First-principles data

r2SCAN run on Ag₃Bi₂SnSe₆ (#12) finished: D(EF) = 0.19 per eV per atom
r2SCAN+rVV10 run on RbHgSb (#194) finished: Re(ε) at 633 nm = 13, ε″(633 nm) = 5.8
r2SCAN run on YAu₄Zn (#12) finished: Y-4d N(EF) per eV per Y atom = 0.73, Au-5d N(EF) per eV per Au atom = 0.063, Zn-3d N(EF) per eV per Zn atom = 0.008
r2SCAN run on AgZn₂Ga₈ (#12) finished: reflectivity at 450 nm = 76 %, reflectivity at 550 nm = 75 %, reflectivity at 633 nm = 76 %, reflectivity at 650 nm = 76 %
r2SCAN run on Au₄ZnBi (#123) finished: lightness (L*) = 89, CIELAB a* = 1, CIE b* = 5, chroma (C*ab) = 5
r2SCAN+rVV10 run on SrCaBi (#129) finished: size of the spin moment per calcium atom with spin-orbit interaction included = 0.23 μB, total spin moment M_spin with spin–orbit coupling (SOC) = 0.99 μB per formula unit
r2SCAN+rVV10 run on C₈H₉BF₅NS (#2) finished: atomic volume = 10 Å³/atom
r2SCAN+U+rVV10 run on Mn₃SeI₇ (#156) finished: ρλ along the worst axis = 65.8 ×10⁻¹⁶ Ω m², current spin polarization = 100 %
r2SCAN run on BaCa2Zn2Si2 (R-3m) finished: Re(ε) at 633 nm = 17, ε″(633 nm) = 14
HSE06 run on LiCa₂IO₆ (#148) finished: calculated lowest direct bandgap = 5.20 eV, calculated band-gap energy (incl. SOC) = 5.03 eV, calculated minimum vertical band gap in the presence of SOC = 5.21 eV
r2SCAN+rVV10 run on Cs₂Ag₂SeS (#11) finished: Cs 5p PDOS per atom integrated over occupied states = 6.0, normalized first moment of the occupied Cs 5p projected density of states about the VBM = -8.13 eV, Ag 4d PDOS per atom integrated over occupied states = 9.8, normalized first moment of the occupied Ag 4d projected density of states about the VBM = -3.41 eV, Se 4p PDOS per atom integrated over occupied states = 5.1, normalized first moment of the occupied Se 4p projected density of states about the VBM = -1.40 eV
r2SCAN run on Ba₄YPt₃O₁₂ (#12) finished: O 2p PDOS per atom integrated over occupied states = 5.0, mean energy of the filled oxygen 2p states measured from the Fermi level = -2.97 eV
r2SCAN+rVV10 shifted to the HSE06 gap run on RbErTe₄ (#125) finished: RI (long-wavelength limit) = 3.04, high-frequency dielectric constant = 9.26, n(589 nm) = 4.24, birefringence in the long-wavelength limit = 0.932, Δn at 589 nm = 2.279, direct absorption onset at α = 1 μm⁻¹ = 1.90 eV
r2SCAN run on Ba₄Ni (#221) finished: shear modulus = 8.0 GPa, modulus of elasticity = 20.0 GPa, Poisson ratio (ν) = 0.25, density = 3.98 g/cm³, bulk modulus −V(∂P/∂V) = 13.1 GPa, elastic anisotropy index Aᵁ = 0.10
r2SCAN run on Ca₂EuRuO₆ (#7), ruthenium-99 Mössbauer spectra finished: Ru isomer shift δ (vs. Ru metal) = 0.10 mm/s, eQV_zz(Ru) = -0.15 mm/s, Ru-site Vzz = -1.89 ×10²¹ V/m², Ru quadrupolar asymmetry parameter ηQ = 0.75
r2SCAN run on Mg₄NiGa₃ (#25) finished: Ni 3d PDOS per atom integrated over occupied states = 9.1, mean energy of the filled nickel 3d states measured from the Fermi level = -1.63 eV, Ga 4s PDOS per atom integrated over occupied states = 1.4, mean energy of the filled gallium 4s states measured from the Fermi level = -6.48 eV, Ga 4p PDOS per atom integrated over occupied states = 3.0, mean energy of the filled gallium 4p states measured from the Fermi level = -3.08 eV
r2SCAN+U run on FeOF (P21/c) finished: electron band mass = 6.10 m_e
r2SCAN run on MgRhAg (#156) finished: ωp = 4.25 eV, rms Fermi velocity ⟨v_F²⟩^(1/2) = 4.96 ×10⁵ m/s, ρ0λ product = 15.7 ×10⁻¹⁶ Ω m², plasma frequency along the direction where it is lowest = 3.91 eV, largest principal plasma frequency = 4.41 eV, ρλ product along the best axis = 15.5 ×10⁻¹⁶ Ω m²
r2SCAN+rVV10 run on RbK2SeF (P4/mmm) finished: effective hole mass parallel to the ab plane = 1.1 m_e, hole effective mass along [001] = 6.4 m_e
r2SCAN run on filled skutterudite YRu₄P₁₂ finished: average Bader volume per Y atom = 14.8 Å3, average Bader volume per Ru atom = 15.1 Å3, average Bader volume per P atom = 15.5 Å3
r2SCAN+rVV10 run on Cs2Cu2NpSe4 (C2/m) finished: Cs-site Vzz = -9.22 ×10²¹ V/m², Cs quadrupolar asymmetry parameter ηQ = 0.02, absolute value of the nuclear quadrupole coupling constant of cesium = 0.765 MHz, maximum cesium nuclear quadrupole resonance (NQR) frequency = 0.164 MHz, Cu-site Vzz = -1.64 ×10²¹ V/m², Cu quadrupolar asymmetry parameter ηQ = 0.50
r2SCAN+rVV10 shifted to the HSE06 gap run on CsCuZrSe₃ (#63) finished: RI (long-wavelength limit) = 2.86, high-frequency dielectric constant = 8.16, n(589 nm) = 3.36, birefringence in the long-wavelength limit = 0.558, Δn at 589 nm = 0.986, direct absorption onset at α = 1 μm⁻¹ = 1.04 eV
r2SCAN+rVV10 run on C₈H₁₂CdN₁₀O₂ (#9) finished: me* at 9° from the (100) plane normal = 5.7 m_e, electron effective mass me* at 9° from c = 7.5 m_e
HSE06 run on Ti₅Te₈ (#12) finished: calculated lowest direct bandgap = 0.22 eV